Crystal, Space group, Functional, Average partial charge on yttrium by Bader partitioning [e], Average partial charge on tungsten by Bader partitioning [e], Average partial charge on molybdenum by Bader partitioning [e], Average partial charge on oxygen by Bader partitioning [e]
YW2MoO8, P2/c, r²SCAN+U, 2.28, 2.88, 2.04, -1.26